First-principles data

Li₃Al₂H₈(BH₄) [No. 5] / r2SCAN / density: 0.81 g/cm³ / energy above competing phases: 43 meV/atom / cohesive energy: 2.80 eV/atom
Be(H2PO2)2 [P41212] / HSE06 / computed least direct gap: 7.52 eV
AcFeTh₂O₆ [No. 166] / r2SCAN+U / volume: 16.6 Å³/atom
Be₂AlB₂ [No. 51] / r2SCAN / computed band gap: 0.00 eV
thallium oxychloride [No. 59] / vdW-DF3-opt2 / volume: 21.3 Å³/atom
K₃CrCl₅ [No. 63] / r2SCAN+U+rVV10 / net magnetic moment: 0.00 μB/atom
MoBrCl2 [Cmcm] / r2SCAN+U+rVV10 / density: 3.78 g/cm³ / energy above competing phases: 41 meV/atom
Th₂Au₂In [No. 127] / r2SCAN / density: 12.58 g/cm³ / energy above competing phases: -18 meV/atom / cohesive energy: 4.95 eV/atom / states at Fermi level: 0.71 per eV per atom
KVCl₃ [No. 194] / r2SCAN+U+rVV10 / largest atomic moment: 2.42 μB / magnetisation: 0.00 T
K₂NiO₂ [No. 139] / r2SCAN / largest atomic moment: 1.29 μB / magnetisation: 0.00 T / lead of parallel spins over the best other order: -8 meV per magnetic atom
Cs2VF6 [Cmcm] / r2SCAN / computed band gap: 0.88 eV
La₂CuZn₄ [No. 129] / r2SCAN / computed band gap: 0.00 eV
Li₂BeSi [No. 194] / PBE / formation energy: -0.20 eV/atom
WSe3Br6 [R-3] / r2SCAN+rVV10 / density: 4.81 g/cm³ / energy above competing phases: 28 meV/atom / cohesive energy: 2.89 eV/atom
YRe₃O₁₂ [No. 176] / HSE06 / volume: 17.3 Å³/atom
silver niobate [No. 57] / r2SCANh / net magnetic moment: 0.00 μB/atom